r2SCAN predicts that NdRu3B2 in No. 191 has a Nd 5d projected DOS at the Fermi level (states/eV per Nd atom) of 0.17, a Ru 4d projected DOS at the Fermi level (states/eV per Ru atom) of 1.00 and a B 2p projected DOS at the Fermi level (states/eV per B atom) of 0.14.

r2SCAN gives VCr$_2$Ru$_5$ in Fmm2 a V 3d projected DOS at the Fermi level (states/eV per V atom) of 0.95, a Cr 3d projected DOS at the Fermi level (states/eV per Cr atom) of 0.70 and a Ru 4d projected DOS at the Fermi level (states/eV per Ru atom) of 0.86.

r2SCAN+rVV10 gives Sb$_{17}$S$_{27}$ in P1 a Sb 5s projected DOS at the Fermi level (states/eV per Sb atom) of 0.11, a Sb 5p projected DOS at the Fermi level (states/eV per Sb atom) of 0.055 and a S 3p projected DOS at the Fermi level (states/eV per S atom) of 0.25.

r2SCAN predicts that CaLaPdZn in F-43m has a Ca 3d projected DOS at the Fermi level (states/eV per Ca atom) of 0.41, a La 5d projected DOS at the Fermi level (states/eV per La atom) of 1.11, a La 4f projected DOS at the Fermi level (states/eV per La atom) of 0.13, a Pd 4d projected DOS at the Fermi level (states/eV per Pd atom) of 0.17 and a Zn 3d projected DOS at the Fermi level (states/eV per Zn atom) of 0.009.

r2SCAN predicts that TiCoPtIn in F-43m has a Ti 3d projected DOS at the Fermi level (states/eV per Ti atom) of 0.55, a Co 3d projected DOS at the Fermi level (states/eV per Co atom) of 0.098, a Pt 5d projected DOS at the Fermi level (states/eV per Pt atom) of 0.12, an In 5s projected DOS at the Fermi level (states/eV per In atom) of 0.005 and an In 5p projected DOS at the Fermi level (states/eV per In atom) of 0.10.

r2SCAN gives Au$_5$Sb in Cmmm an Au 5d projected DOS at the Fermi level (states/eV per Au atom) of 0.095, a Sb 5s projected DOS at the Fermi level (states/eV per Sb atom) of 0.055 and a Sb 5p projected DOS at the Fermi level (states/eV per Sb atom) of 0.56.

r2SCAN gives TaNi$_4$P$_2$ in P4$_2$/mnm a Ta 5d projected DOS at the Fermi level (states/eV per Ta atom) of 1.02, a Ni 3d projected DOS at the Fermi level (states/eV per Ni atom) of 0.67 and a P 3p projected DOS at the Fermi level (states/eV per P atom) of 0.17.

r2SCAN gives SrRhGa$_3$ in P6$_3$/mmc a Sr 4d projected DOS at the Fermi level (states/eV per Sr atom) of 0.41, a Rh 4d projected DOS at the Fermi level (states/eV per Rh atom) of 0.53, a Ga 4s projected DOS at the Fermi level (states/eV per Ga atom) of 0.059 and a Ga 4p projected DOS at the Fermi level (states/eV per Ga atom) of 0.55.

r2SCAN predicts that ScRuIn3 in Pm-3m has a Sc 3d projected DOS at the Fermi level (states/eV per Sc atom) of 0.36, a Ru 4d projected DOS at the Fermi level (states/eV per Ru atom) of 0.50, an In 5s projected DOS at the Fermi level (states/eV per In atom) of 0.022 and an In 5p projected DOS at the Fermi level (states/eV per In atom) of 0.16.

r2SCAN+U gives quadruple perovskite SmCu3Mn4O12 in Im-3 a Sm 5d projected DOS at the Fermi level (states/eV per Sm atom) of 0.004, a Cu 3d projected DOS at the Fermi level (states/eV per Cu atom) of 0.050, a Mn 3d projected DOS at the Fermi level (states/eV per Mn atom) of 0.39 and an O 2p projected DOS at the Fermi level (states/eV per O atom) of 0.076.

r2SCAN+rVV10 gives TiSnS4 in P2/m a Ti 3d projected DOS at the Fermi level (states/eV per Ti atom) of 0.028, a Sn 5s projected DOS at the Fermi level (states/eV per Sn atom) of 0.016, a Sn 5p projected DOS at the Fermi level (states/eV per Sn atom) of 0.001 and a S 3p projected DOS at the Fermi level (states/eV per S atom) of 0.076.

r2SCAN gives V$_3$Ir$_4$Al$_8$ in Pm-3m a V 3d projected DOS at the Fermi level (states/eV per V atom) of 1.29, an Ir 5d projected DOS at the Fermi level (states/eV per Ir atom) of 0.45 and an Al 3p projected DOS at the Fermi level (states/eV per Al atom) of 0.20.